Calculated properties

Calculations on the (100) facet of orthorhombic CaHOF (Pmn21) (10.6 Å slab) with HLE16 yield an E_vac − E_VBM of 7.18 eV.